First-principles data

RbLiHfF6 [P312] by r²SCAN (remark: doubtful) => directionally averaged hole effective mass (harmonic mean) 5.907 m_0
K1 Li1 P1 Rb1 [P21/m] by LDA (remark: doubtful) => directionally averaged hole effective mass (harmonic mean) 3.637 m_0
CdAl2O4 [P21/m] by EV93 (remark: doubtful) => directionally averaged hole effective mass (harmonic mean) 1.001 m_0
BeMg3S4 [P-43m] by LDA => directionally averaged hole effective mass (harmonic mean) 0.698 m_0
As1 Ga2 In2 P3 [Pm] by r²SCAN => directionally averaged hole effective mass (harmonic mean) 0.175 m_0
Ba1 K1 Sb1 [F-43m] by LDA (remark: doubtful) => directionally averaged hole effective mass (harmonic mean) 0.976 m_0
Cr1 F6 Li2 Na1 [R-3] by MS1 (remark: doubtful) => directionally averaged hole effective mass (harmonic mean) 8.328 m_0
InAl3O6 [C2/m] by r²SCAN (remark: doubtful) => directionally averaged hole effective mass (harmonic mean) 1.405 m_0
Cu2 S4 Ti1 Zn1 [Pmn21] by r²SCAN => directionally averaged hole effective mass (harmonic mean) 0.937 m_0
Hf2 S4 Se6 Sn3 [P3m1] by r2SCAN+rVV10 => directionally averaged hole effective mass (harmonic mean) 0.296 m_0
C2H6Zn [P21/c], at a pressure of 3 GPa by HSE06+D3 (remark: doubtful) => directionally averaged hole effective mass (harmonic mean) 1.706 m_0
C3H3BrN2S3 [P21/m], -1.5% biaxial strain in the (001) plane by r2SCAN+D3(BJ) => directionally averaged hole effective mass (harmonic mean) 2.468 m_0